DFT results

Compound  Space group  System  Method  Remark  Result
zinc-blende GeSi  F-43m  Ir on Ge's site, with the pure elements as reservoirs  r2SCAN with HSE06 band edges  not checked against measurements  defect formation energy E^f for a mid-gap Fermi level 0.27 eV; favored charge state for the Fermi level at the gap center 0.00 e
CuAu-I Ga₀.₅Al₀.₅As  -  gold interstitial, ordered structure, atoms exchanged with the bulk elements  DFT-HSE06  a lower state may be missing; not checked against measurements  defect formation energy E^f for a mid-gap Fermi level 2.39 eV; favored charge state for the Fermi level at the gap center 1 e; defect formation energy of the +1 charge state for E_F at the valence band edge 1.46 eV; defect formation energy of the -1 charge state for E_F at the valence band edge 4.06 eV